Simulation summary

Task: estimate the r2SCAN result for Mo₆W₅Ta(001) surface [No. 71] (film thickness 6.7 Å).
Answer: mean nearest-neighbour distance 2.690 angstrom, extent of the slab's atomic coordinates along the surface normal 4.449 angstrom and smallest interatomic separation 2.647 angstrom

Task: estimate the PBEsol result for a (110)-cut slab of AuPtFe₂ (roughly 8 Å in thickness, outermost Au sites occupied by Ag).
Answer: mean nearest-neighbour distance 2.607 angstrom, thickness excluding van der Waals radii 6.086 angstrom and minimum distance d_min from a substitution site to any atom in the rest of the slab 2.784 angstrom

Task: estimate the PBEsol result for the (0001) surface of Ga3Bi [P63/mmc] (11.5 Å film).
Answer: mean nearest-neighbour distance 2.924 angstrom, extent of the slab's atomic coordinates along the surface normal 9.220 angstrom and smallest interatomic separation 2.788 angstrom

Task: estimate the r2SCAN result for ZnMg₃Ca₂(101̄0) surface [No. 194] (film thickness 15.9 Å).
Answer: mean nearest-neighbour distance 3.081 angstrom, extent of the slab's atomic coordinates along the surface normal 14.24 angstrom and smallest interatomic separation 2.899 angstrom